DFT results

Q: What does PBEsol+DMFT at 600 K with a fixed double counting give for Mn₂ZnN (space group Cmcm)?
A: The magnetic-ion share of the DMFT DOS at the gap edge where that share is smaller (0 if gapless or if a wide band sets the gap) is 0.00 %.